DFT results

compound; symmetry; method; min. optical phonon freq. at Γ (imag. as negative) [cm⁻¹]
Zn4SSe3; Cm, No. 8; PBEsol; 53.59